Calculated properties

bcc niobium metal, substitutional Cu; PBEsol (remark: this method makes the host too soft in shear; this method missed its lab check); biaxial strain coefficient of the formation energy, (110) plane, tensile strain positive: 31 meV/%; ∂E_form/∂ε for [100] uniaxial loading with free lateral relaxation, tensile strain positive: 20 meV/%
Ge(110) surface covered with adsorbed hydrogen, reaction SiH2Cl2(g) + H* → SiH2Cl* + HCl(g) (exchange with a surface group; the two bonds swap partners) at a surface Ge atom, 1.36 nm² surface cell; transition-state theory on r2SCAN+rVV10 (remark: not checked against measurements); log10 of the gas-surface reaction rate in s⁻¹ per free site at a reactant gas pressure of 1 Torr and 300 °C: -14.6; log10 of the gas-surface reaction rate in s⁻¹ per free site at a reactant gas pressure of 1 Torr and 400 °C: -12.1; log10 of the gas-surface reaction rate in s⁻¹ per free site at a reactant gas pressure of 1 Torr and 500 °C: -10.2; lg(k/s⁻¹), adsorbed state → TS, at 300 °C: -5.8; lg(k/s⁻¹), adsorbed state → TS, at 400 °C: -3.0; lg(k/s⁻¹), adsorbed state → TS, at 500 °C: -1.0
2H-tungsten disulphide, Sn at the W position; G0W0 from r2SCAN + r2SCAN+rVV10 relaxation energies (remark: a lower state may be missing; not converged with the cell's size; not checked against measurements); ε(-1/0) − Ev: 0.39 eV
the reaction AlH(CH3)Cl* → Al(CH3)Cl* + H* on Al/Ir-terminated IrAl(110); r2SCAN+rVV10//rev-vdW-DF2 (remark: the same calculation in rev-vdW-DF2 missed its lab check; a bond is so stretched that an adsorbate may be little more than its pieces; no saddle was found on the path); ΔE_max of the proposed path vs. adsorbed reactant: 0.23 eV
electron-induced dipolar dissociation of gaseous POCl into O⁻ and PCl⁺; ωB97M-V//ωB97X-D3(BJ) (remark: not checked against measurements); thermochemical threshold Eth(0 K): 14.18 eV
gaseous thd⁻, singlet, anion of: the neutral radical of the 2,2,6,6-tetramethyl-3,5-heptanedionato ligand; ωB97X-D3(BJ); shortest distance between bonded carbon and hydrogen atoms: 1.090 angstrom; largest bond distance r(C–H): 1.106 angstrom; shortest C–C bond: 1.411 angstrom; greatest internuclear distance between two C atoms bonded to each other: 1.569 angstrom; shortest distance between bonded carbon and oxygen atoms: 1.246 angstrom; largest bond distance r(C–O): 1.258 angstrom
SiH4 on unpassivated In0.5Ga0.5As(110), coverage 0.69 × 10¹⁴ cm⁻², molecular state; r2SCAN+rVV10 in VASP (remark: this method missed its lab check; the alloy is an ordered stand-in); energy of adsorption, negative when adsorption is favorable: -0.35 eV
β-ZrF4 (100) surface, top Zr atom (originally bonded to 6 F) carrying 4 Br (the surface has 4 F fewer), 1.54 nm² surface cell; r2SCAN+rVV10 (remark: a state may be metastable); QTAIM charge of the Zr atom: 2.54 e; net Bader charge of all ligands: -2.25 e; outward relaxation of the Zr atom: 0.12 angstrom; minimum Zr-surface bond length: 2.04 angstrom; remaining surface coordination of the Zr atom, ligands excluded: 3
crystalline InGaZnO4 (R3m) at a substitutional Ta doping level of 3.1×10²¹/cm³ (In-site fraction 25%), gallium and zinc occupying different crystal layers, neutral dopant superlattice, r2SCAN cell parameters of the undoped host, SOC excluded; TASK on r2SCAN geometries (remark: the same calculation in HSE06 missed its lab check; dopant states pin the Fermi level, so the carrier count is an estimate); electron optical mass parallel to c for the rigid-band host at equal carrier concentration: 1.06 m_e; rigid-band optical mass m*_opt perpendicular to c of the undoped crystal at matched electron density: 0.513 m_e
amorphous InGaZnO4 of low density (4.75 g/cm³), O atom (bonded to 1 In, 1 Ga and 1 Zn; 2.97 Å from the defect) at an O vacancy (charge 0; the missing O was bonded to 1 In and 2 Ga; nearest metals In at 1.6 Å, Ga at 1.6 Å, Ga at 2.5 Å, Ga at 3.3 Å and Ga at 3.6 Å); HSE06 on r2SCAN geometries (remark: such values missed their lab check; a learned potential made the glass; includes a lasting rearrangement of the glass); NQCC C_Q for ¹⁷O: 5.12 MHz
dried amorphous SiO2 substrate with exposed, strained silicon sites and 1.4 × 10¹⁴ free OH groups per cm², O atom (bonded to H and C; donating an H bond to O) of intact adsorbed EtCOOH, at a coverage of 0.69/nm²; PBEsol ΔSCF on r2SCAN+rVV10 geometries (remark: its lab check passed, but had no case like this; one small patch, and a learned potential made the glass; the surface is metastable, as it has a lower form; at best metastable, as a reacted form is lower); O 1s core-level binding energy (CLBE, from the surface's pre-adsorption vacuum level, aligned to one measured peak): 539.79 eV; EB(O 1s) − EB(substrate O 1s): 1.62 eV
polar orthorhombic hafnia (No. 29), Hf vacancy, charge -1, spin 1/2, about C1 symmetry, nucleus: Hf with 7 O at 2.02 to 2.40 Å, 2.4 Å from the atom with the most spin; PBEsol on HSE06 geometries (remark: the state is in doubt; the electron may be partly the host's own); ∫(ρ↑ − ρ↓) dV over the atom's Voronoi cell: 0.001 electrons
NH adlayer on the Si-terminated C54 TiSi2(111) surface, surface cell area 1.36 nm²; RPBE//rev-vdW-DF2 (remark: not checked against measurements; lies above a mixture of thinner and denser layers in rev-vdW-DF2); mean reaction energy per adsorbate for forming the adlayer from NH3(g) and H2(g), at 6.6 nm⁻²: 0.04 eV
bare Cu(111) substrate, ordered monolayer of the sulfonic acid C10H5F17O3S (R-SO3H → RSO3* + ½ H2, R = 1H,1H,2H,2H-perfluorodecyl), 2-molecule cell, 3.64 molecules/nm²; r2SCAN+rVV10 on rev-vdW-DF2 geometries (remark: not checked against measurements); monolayer formation energy per molecule from the uncoated substrate and the vapor (negative values favorable): -2.22 eV; substrate workfunction (WF) before SAM deposition: 4.93 eV
amorphous indium-gallium oxide (3:1 In:Ga), O atom (bonded to 4 Ga; 3.27 Å from the defect) at an O vacancy (charge +2; the missing O was bonded to 3 In and 1 Ga; nearest metals In at 2.2 Å, Ga at 2.3 Å, In at 2.3 Å, In at 2.8 Å and Ga at 3.1 Å); r²SCAN (remark: not checked against measurements; a learned potential made the glass; without the cell's charged background, about 0.2 eV higher per unit of positive charge; with the core hole its sign may differ); O 1s XPS binding energy shift (initial-state approximation) referenced to the mean of all O sites in the defect-free film: 0.96 eV; ΔEB(O 1s, initial state) with respect to the same site in the defect-free cell: 0.30 eV
InCp adsorbed on hydroxylated bixbyite In2O3(111), with 3.4 bridging OH per nm², coverage 0.56 × 10¹⁴ cm⁻², molecular state; ωB97M-V//r2SCAN+rVV10 (remark: not checked against measurements); energy of adsorption, negative when adsorption is favorable: -1.04 eV
ordered Ga0.125Al0.875N (No. 8), Mo at the Ga position, alloy with ordered site occupancies; r2SCAN with HSE06 band edges; ZPL of the conduction-band-to-defect transition (initial charge state +2): 3.49 eV; relaxation energy E_rel (electron capture, initial charge +2): 0.64 eV; mean phonon energy of the q → q − 1 electron-capture transition with q = +2: 92 meV; lower-bound estimate of the Huang–Rhys parameter S for electron trapping in charge state +2: 6.9; classical ΔEb for nonradiative electron capture at charge +2: 3.21 eV; full width at half maximum of the emission band at 300 K for electron capture at charge +2: 0.59 eV
α-arsenic selenide, B at the As position, at the 4e position coordinated by 3 Se atoms, mean bond length 2.42 Å, optimal growth conditions for incorporation, with B and As chemical potentials of -0.44 and -0.29 eV referenced to the pure elements; r2SCAN+rVV10 with HSE06 band edges (remark: not checked against measurements); energy of formation for net charge 0 with the electron chemical potential at the VBM: 0.80 eV; defect formation energy at mid-gap: 0.80 eV
the gas-phase dissociation SiH3(OiPr)⁺ → SiH2(OiPr) + H⁺; ωB97M-V//ωB97X-D3(BJ) (remark: not checked against measurements); 0 K dissociation energy: 7.71 eV
isolated neutral H–Co diatomic system, lowest electronic state found, relative to the separated-atom limit; scalar-relativistic LDA (remark: not checked against measurements); V(r = 0.05 Å): 5397.8 eV; V(r = 0.07 Å): 3411.8 eV; V(r = 0.1 Å): 2017.1 eV; V(r = 0.125 Å): 1421.7 eV; V(r = 0.15 Å): 1052.7 eV; V(r = 0.2 Å): 626.8 eV
cleavage of iodine from surface-bound MoO2I, with MoO2 and I both staying adsorbed, on Mo3Si(110) terminated by silicon; optB88-vdW//rev-vdW-DF2 (remark: this method puts whole depositions too far uphill); surface reaction energy ΔE, each adsorbate in its own cell: -0.03 eV
polar orthorhombic HfO2 (space group 29) with a cation-site Si fraction of 6.25%, -1% biaxial strain relative to the polar phase's (001) plane, lowest-energy orientation for this phase, one Hf30Si2O64 SQS cell; HSE06 on r2SCAN+rVV10 geometries (remark: not checked against measurements); relative energy with respect to the ferroelectric Pca2_1 film: 0.0 meV per formula unit
Fe_Mo defect in a free-standing 2H-MoSe2 monolayer; rev-vdW-DF2 (remark: such values missed their lab check); ε(-1/0) − Ev: 1.22 eV; Ec − ε(-1/0): 0.28 eV; absolute (0/-1) transition level (vacuum level = 0): -4.32 eV; ε(-2/-1) − Ev: 2.22 eV; Ec − ε(-2/-1): -0.72 eV; absolute (-1/-2) transition level (vacuum level = 0): -3.32 eV
gas-phase dissociation GaMe2(tBu)⁻ → GaMe2 + tBu⁻; ωB97M-V//ωB97X-D3(BJ) (remark: not checked against measurements; the ion is at best metastable); 0 K dissociation energy: 2.86 eV